gas-phase reaction SnMe3(OSiH3) → SnMe2(OSiH3) + Me
functional: a collision-limit estimate on r2SCAN-D4//PBE0-D3(BJ)
remark: not checked against measurements
log10 of an upper bound on the high-pressure rate constant in s⁻¹ (200 °C): -10.8
log10 of an upper bound on the high-pressure rate constant in s⁻¹ (300 °C): -5.8
log10 of an upper bound on the high-pressure rate constant in s⁻¹ (400 °C): -2.2

AlH(iPr-amd) adsorbed on Cu(111), iPr-amd: N,N'-diisopropylacetamidinate
functional: rev-vdW-DF2
net Bader charge on the adsorbate: 0.61 e
work function change on adsorption (one adsorbate per 1.41 nm²): -1.35 eV
highest harmonic wavenumber of the adsorbate: 3067 cm-1

amorphous HfO2 surface with an OH density of 6.7 nm⁻², reaction C6H13S* + H* → HexSH at a full inhibitor layer of hexanethiol (bound by HexSH + OH* → C6H13S* + H2O; 4.2 per nm²), 1.19 nm² cell
functional: transition-state theory on optB88-vdW//r2SCAN+rVV10
remark: r2SCAN+rVV10 missed its lab check on layers' densities and losses; one patch of a glass that a learned potential made
Arrhenius activation energy of the forward reaction (250 °C): 0.26 eV
log10 of the rate constant of the forward reaction in s⁻¹ (250 °C): 10.4
log10 of the reverse rate constant in s⁻¹ (250 °C): 10.9
Arrhenius activation energy of desorption of the gaseous product (250 °C): 1.21 eV
log10 of the rate constant of desorption of the gaseous product in s⁻¹ (250 °C): 7.1

clean W(110) surface, SiH3(NSi2H6) adsorbed on a full inhibitor layer of (dimethylamino)trimethylsilane (bound by SiMe3(NMe2) → SiC5H14N* + ½ H2; 2.0 per nm²), less one molecule per cell,, 1.48 nm² cell
functional: optB88-vdW//r2SCAN+rVV10
remark: not checked against measurements
molecular adsorption energy (negative if bound): -5.45 eV

a-InGaZnO4 (low density, 5.53 g/cc), O atom (bonded to 1 Ga and 2 Zn; to 2 Ga and 2 Zn without the defect; 3.28 Å from the defect) at interstitial H (charge +1; as a hydroxyl; nearest metals Zn at 2.5 Å, Zn at 2.5 Å, In at 2.8 Å, Zn at 3.4 Å and In at 3.5 Å)
functional: r2SCAN
remark: such values missed their lab check; a learned potential made the glass
quadrupole coupling C_Q of ¹⁷O: 3.28 MHz
field-gradient asymmetry η: 0.77

free-standing (111) slab of polar orthorhombic (Pca21) Hf0.5Zr0.5O2 with 5 cation layers, polar axis c, Hf and Zr in alternate planes, with 3 H2O taken up on each face and 1 × (H⁺ taken off on the positive face and H⁺ added on the negative face) per 45 Å² cell
functional: r2SCAN+rVV10
remark: not checked against measurements
surface stress along the cell's 7.14 Å edge (positive if tensile): 0.97 N/m
surface stress perpendicular to the cell's 7.14 Å edge (positive if tensile): 1.06 N/m
magnitude of the shear surface stress along the cell's 7.14 Å edge: 0.14 N/m

Mo(110)-(2×1) with 0.5 ML of O in threefold hollow sites, surface Mo atom (bonded to 2 O, H and 10 Mo; 1.1 Å below the adsorbate-free surface's top heavy atom) beside reacted SiHMe3 (split into C3H9Si (on O) and H (on Mo)), coverage 0.89 per nm²
functional: r2SCAN ΔSCF on r2SCAN+rVV10 geometries
remark: its lab check passed, but had no case like this; other products may be lower
core-level Mo 3d5/2 binding energy (from the Fermi level, calibrated to one measured line): 228.30 eV
core-level Mo 3d5/2 binding-energy shift (relative to the substrate's own line): 0.41 eV
initial-state part of the Mo 3d5/2 shift (relative to the substrate's own line): 0.53 eV
final-state (screening) part of the Mo 3d5/2 shift (relative to the substrate's own line): -0.12 eV

Ca-doped wurtzite ZnO with Ca on 41.7% of cation sites, stress-free, one quasi-random Zn28Ca20O48 cell, single domain
functional: r2SCAN
remark: the same calculation in r2SCAN+rVV10 missed its lab check
piezoelectric constant d33,f of a clamped film (along c): 24.78 pm/V

2×1-reconstructed (100) face of germanium with each row consisting of identically oriented OH–Ge–Ge–H dimers, band of the O-H stretch of hydrogen-bonded OH bonded to Ge (one mode per cell) at the reacting site after the step O-H* + Hf(NEtMe)4 → O-Hf(NEtMe)3* + HNEtMe, 1.3 nm² cell
functional: PBEsol
remark: the product may have lower forms
mean length of the stretching bonds: 1.011 Å

W_Ti defect 5.1 Å beneath the Si/Ti-terminated (0001) surface of Ti5Si3
functional: BEEF-vdW on rescaled rev-vdW-DF2 geometries
remark: the same calculation in rev-vdW-DF2 missed its lab check on pure metals
substitution energy (W taken from solid W, Ti returned to solid Ti): 0.97 eV

polar orthorhombic (Pca21) ZrO2 with Ce on 12.5% of the cation sites, with the dopants clustered on neighbouring sites, stress-free, Zr28Ce4O64 cell, single domain, axis 1 the long one and 3 along the polarization as counted from fluorite
functional: r2SCAN+rVV10
remark: not checked against measurements
piezoelectric constant d33: -3.3 pm/V
piezoelectric constant d31: -1.9 pm/V
piezoelectric constant d32: -3.1 pm/V
piezoelectric constant d15: -2.1 pm/V
piezoelectric constant d24: 8.9 pm/V
piezoelectric constant d33,f of a clamped film (along c): -4.97 pm/V

the intermediate in the aqueous cleavage of the Si-Br bond of Si(SiH3)3-Br (a cluster model of silicon after a halogen's etch) by water (helped by H3PO4), 3 further explicit waters, etchant at 1 mol/L, associative path; at this point: adduct
functional: B3LYP-D4/C-PCM
Si-Br distance (bond to the leaving group): 2.796 Å
Si-O distance (new bond): 1.892 Å
angle between the new bond and the bond to the leaving group: 177 degrees